beryllium zinc selenide (BeZnSe$_{2}$) (space group P3m1), +4.5% shear strain between [1-100] and [0001]; HSE06@PBE; calculated E$_{g}$: 3.31 eV